[RPBE on r²SCAN+rVV10 geometries] single Ni adatom on free-standing pristine monolayer h-BN under 6% biaxial tensile strain (remark: not checked against measurements): permeation barrier across the sheet, referenced to the landing site = 2.57 eV